Computed values

At the PBEsol with a finer k-mesh on r2SCAN+rVV10 geometries level, a wurtzite Al0.67Sc0.33N(0001) film sandwiched between two Al(111) electrodes under short-circuit boundary conditions (8 cation planes thick, ordered alloy with zigzag chains of the rarer cation, fcc Al strained to fit the film, abrupt single-domain model, with 1/3 O added for each outermost cation at its top interface, polarized toward the top interface) (remark: not checked against measurements; an electrode reconstructed; an electrode reconstructed in the reference capacitor; includes any change in the interface's reconstruction) shows an energy change from the stoichiometric interface (relative to O2 at 0 K, uncorrected) of -4.51 eV per O added. According to RPBE on r2SCAN+rVV10 geometries, an orthorhombic (Pca2_1) Hf0.5Zr0.5O2(001) ferroelectric capacitor with Mo(110) electrodes at zero bias (8 cation planes thick, ordered alloy, bcc Mo strained to fit the film, abrupt single-domain model, polarization counted from cubic fluorite, with 1/2 O added for each outermost cation at its top interface, polarized away from the top interface) (remark: not checked against measurements; includes any change in the interface's reconstruction) has an energy change from the stoichiometric interface (relative to O2 at 0 K, uncorrected) of -3.48 eV per O added.